Simulation summary

Crystal  Case  Method  Remark  Uncorrected E_form relative to the stoichiometric interface, with the nitrogen chemical potential set by N2 at 0 K [eV per N added]
short-circuited CoSi2(001)/Hf0.5Zr0.5O2(001)/CoSi2(001) capacitor with a ferroelectric Pca2_1 film and Si-terminated electrodes  8 cation planes thick, ordered alloy, fluorite-type CoSi2 strained to fit the film, abrupt single-domain model, polarization counted from cubic fluorite, with 1/2 N added for each outermost cation at its top interface, polarized away from the top interface  RPBE on r2SCAN+rVV10 geometries  not checked against measurements; the electrode is strained by up to 5.1%; includes any change in the interface's reconstruction  -1.04
wurtzite-phase AlN (0001) layer between two grounded Ti-terminated TiN (111) contacts  8 cation planes thick, rock-salt TiN strained to fit the film, abrupt single-domain model, with 1 N added for each outermost cation at its top interface, polarized away from the top interface  r2SCAN+rVV10  not checked against measurements; an electrode reconstructed; includes any change in the interface's reconstruction  -0.88